PET-OMat-S (machine-learned potential) predicts that LaAgZn2 (R-3m) (remark: doubtful: it relaxed to a cell whose proportions differ from the given one's by over 8%) has a shear modulus (Hill average) of 13.07 GPa, a Young's modulus (Hill average) of 36.23 GPa, an elastic constant C11 of 97.05 GPa, an elastic constant C12 of 51.46 GPa, an elastic constant C13 of 48.56 GPa and an elastic constant C33 of 46.10 GPa.
PBEsol predicts that CdZn5S4Te2 (No. 8) has a shear modulus (Hill average) of 26.99 GPa, a Young's modulus (Hill average) of 70.94 GPa, a highest zone-centre vibration of the computed cell of 316.6 cm⁻¹, an energy of mixing from Zn3S2Te and Cd3S2Te in the Imm2 structure of 12.55 meV/atom, a Poisson's ratio (Hill average) of 0.314 and a longitudinal speed of sound in a polycrystal of 4.451 km/s.
PET-OMAD-S (machine-learned potential) gives Ba2NI (No. 166) a shear modulus (Hill average) of 19.52 GPa, a Young's modulus (Hill average) of 49.77 GPa, an elastic constant C11 of 58.41 GPa, an elastic constant C12 of 24.68 GPa, an elastic constant C13 of 24.34 GPa and an elastic constant C33 of 69.16 GPa.
PBEsol predicts that AlHg2CuTe4 (No. 8) has a shear modulus (Hill average) of 17.45 GPa, a Young's modulus (Hill average) of 46.39 GPa, a Poisson's ratio (Hill average) of 0.329, a longitudinal speed of sound in a polycrystal of 3.166 km/s, a transverse speed of sound in a polycrystal of 1.597 km/s and an elastic Debye temperature of 170.8 K.
MACE-MPA-0 (machine-learned potential) predicts that ZnPtNb (No. 63) (remark: doubtful: it relaxed to a cell whose proportions differ from the given one's by over 8%) has a shear modulus (Hill average) of 52.45 GPa, a Young's modulus (Hill average) of 143.4 GPa, a Poisson's ratio (Hill average) of 0.367, a longitudinal speed of sound in a polycrystal of 4.572 km/s, a transverse speed of sound in a polycrystal of 2.095 km/s and an elastic Debye temperature of 276.8 K.
r²SCAN predicts that GeHfO3 (No. 11) has a shear modulus (Hill average) of 53.25 GPa, a Young's modulus (Hill average) of 135.0 GPa, a Poisson's ratio (Hill average) of 0.268, a longitudinal speed of sound in a polycrystal of 4.756 km/s and a transverse speed of sound in a polycrystal of 2.679 km/s.
PBEsol predicts that BeRbK3P2 (No. 160) has a shear modulus (Hill average) of 8.89 GPa, a Young's modulus (Hill average) of 22.95 GPa, a highest zone-centre vibration of the computed cell of 853.8 cm⁻¹, an energy of mixing from Rb4BeP2 and K4BeP2 in the R-3m structure of 5.205 meV/atom, a Poisson's ratio (Hill average) of 0.290 and a longitudinal speed of sound in a polycrystal of 3.862 km/s.
PBEsol gives MgPb2Se3 (No. 164) a shear modulus (Hill average) of 28.75 GPa, a Young's modulus (Hill average) of 73.87 GPa, an elastic constant C11 of 89.19 GPa, an elastic constant C12 of 36.34 GPa and an elastic constant C13 of 44.00 GPa.
PET-OMAD-S (machine-learned potential) gives BaSr2SnO (P4/mmm) a shear modulus (Hill average) of 31.41 GPa, a Young's modulus (Hill average) of 75.99 GPa, a highest zone-centre vibration of the computed cell of 245.8 cm⁻¹, an energy of mixing from Ba3SnO and Sr3SnO in the Pm-3m structure of 22.64 meV/atom, a Poisson's ratio (Hill average) of 0.209 and a longitudinal speed of sound in a polycrystal of 4.034 km/s.
PET-OMAD-S+D3(BJ) (machine-learned potential) predicts that Zr2TiSe3H3I3 (Cm) has a shear modulus (Hill average) of 36.99 GPa, a Young's modulus (Hill average) of 90.38 GPa, a highest zone-centre vibration of the computed cell of 1170 cm⁻¹, an energy of mixing from ZrSeHI and TiSeHI in the R3m structure of 8.815 meV/atom and a Poisson's ratio (Hill average) of 0.222.
PET-OMat-S (machine-learned potential) gives Ni2PtPdGe2 (No. 99) a shear modulus (Hill average) of 40.79 GPa, a Young's modulus (Hill average) of 113.4 GPa, an elastic constant C11 of 201.3 GPa, an elastic constant C12 of 162.3 GPa, an elastic constant C13 of 135.0 GPa and an elastic constant C33 of 287.3 GPa.
PET-MAD-S 1.6+D3(BJ) (machine-learned potential) predicts that Ga2ZnSe2Te2 (No. 1) has a shear modulus (Hill average) of 25.25 GPa, a Young's modulus (Hill average) of 62.47 GPa, a highest zone-centre vibration of the computed cell of 239.5 cm⁻¹, a Poisson's ratio (Hill average) of 0.237, a longitudinal speed of sound in a polycrystal of 3.661 km/s and a transverse speed of sound in a polycrystal of 2.149 km/s.
SevenNet-l3i5+D3(BJ) (machine-learned potential) gives TiAg3LiSe4 (No. 215) a shear modulus (Hill average) of 7.91 GPa, a Young's modulus (Hill average) of 21.94 GPa, an elastic constant C11 of 46.67 GPa, an elastic constant C12 of 24.81 GPa, an elastic constant C44 of 6.36 GPa and a Poisson's ratio (Hill average) of 0.386.
MACE-MPA-0 (machine-learned potential) gives GaAu2Y3 (No. 123) a shear modulus (Hill average) of 32.42 GPa, a Young's modulus (Hill average) of 85.57 GPa, an elastic constant C11 of 119.2 GPa, an elastic constant C12 of 57.95 GPa, an elastic constant C13 of 61.61 GPa and an elastic constant C33 of 111.7 GPa.
PBEsol gives RhSrKF6 (No. 149) a shear modulus (Hill average) of 19.07 GPa, a Young's modulus (Hill average) of 51.26 GPa, an elastic constant C11 of 82.79 GPa, an elastic constant C12 of 51.86 GPa and an elastic constant C13 of 45.10 GPa.
EAM (force field) gives PtAu2Al (I-4m2) (remark: doubtful: the cell is unstable against strain in DFT) a shear modulus (Hill average) of 33.97 GPa, a Young's modulus (Hill average) of 95.48 GPa, an elastic constant C11 of 207.2 GPa, an elastic constant C12 of 159.6 GPa, an elastic constant C13 of 152.9 GPa and an elastic constant C33 of 180.9 GPa.